Simulation summary

RuSi (Pm-3m), in compression along [111], other stresses relaxed by r²SCAN -> d(Ru–Si) of the most stretched bond at compressive strain ε_c = 0% 2.523 Å, d(Ru–Si) of the most stretched bond at compressive strain ε_c = 0.8% 2.528 Å, d(Ru–Si) of the most stretched bond at compressive strain ε_c = 2% 2.535 Å, d(Ru–Si) of the most stretched bond at compressive strain ε_c = 4% 2.547 Å, d(Ru–Si) of the most stretched bond at compressive strain ε_c = 6% 2.559 Å, d(Ru–Si) of the most stretched bond at compressive strain ε_c = 8% 2.570 Å